DFT results

## orthorhombic AlCoNb (1 0 0) surface [Pnma, no. 62], thickness t = 9.0 Å
r²SCAN results
mean distance to the nearest neighbour: 2.410 Å
distance between the film's outermost nuclei: 8.677 Å
shortest distance between two atoms: 2.363 Å